First-principles data

Compound & System & Functional & Remark & Zero-point contribution to the precursor-state energy (referenced to the gas-phase molecule and pristine glass) [eV] & Zero-point energy correction to the transition-state energy relative to the free gas and the empty glass [eV] & Reaction zero-point correction ΔZPE (vs. free gas and empty glass, by-product outgassed) [eV] \\
\hline
amorphous SiCN:H with a hydrogen content of 39 at.% (simulation cell Si$_{36}$N$_{22}$C$_{28}$H$_{54}$) & reaction Si-CH3 + H2S → Si-SH + CH4 of one molecule with one Si-CH3 bond, at one 1.86 Å bond picked as typical, with the attacked Si bonded to 2 N and 2 C, and the leaving C to 3 H and 1 Si at angles of 110°, 111° and 112° to the bond & r2SCAN+rVV10 & the glass is a bond-switching model & 0.08 & 0.06 & 0.08 \\